formula; symmetry; functional; net magnetization [μB per atom]
Al9CrO12(BO3)2; P1; r²SCAN+U; 0.10
cubic RbCoF₃; Pm3̄m; r²SCAN+U; 0.00
orthorhombic CsCuUS₃; Cmcm; r²SCAN+rVV10; 0.33
K2Zn4Mn2Si4O15; Imm2; r²SCAN+U; 0.00